With r2SCAN-D4//ωB97X-D3(BJ), we obtain for the reactant complex of the gas-phase oxidative addition Ru(tmm)(CO)2 + SiH2Cl2 → Ru(SiH2Cl)(tmm)Cl(CO)2 (singlet; tmm: trimethylenemethane) (remark: not checked against measurements) a H(298 K) − ΣH(free reactants, 298 K) of -127.0 kJ mol⁻¹. Calculations on the reactant complex of the gas-phase ligand exchange SiH3N(CH3)2 + AlI3 → SiH2IN(CH3)2 + AlHI2 (singlet) with ωB97M-V//ωB97X-D3(BJ) (remark: not checked against measurements) yield a H(298 K) − ΣH(free reactants, 298 K) of -147.0 kJ mol⁻¹. With r2SCAN-D4//ωB97X-D3(BJ), we obtain for the reactant complex of the gas-phase abstraction Pt(MeCp)(CH3)3 + CH3 → Pt(MeCp)(CH2)(CH3)2 + CH4 (2S+1 = 2) (remark: not checked against measurements) a H(298 K) − ΣH(free reactants, 298 K) of -2.4 kJ mol⁻¹. Calculations on the reactant complex of the gas-phase reaction MoOF4 + SiH3OSiOSiH3 → MoO(SiF(OSiH3)2)F3 (singlet; second reactant: a molecular model of a twofold Si, which is a silylene; surface modeled: silica) with r2SCAN-D4//ωB97X-D3(BJ) (remark: not checked against measurements) yield a H(298 K) − ΣH(free reactants, 298 K) of -47.0 kJ mol⁻¹.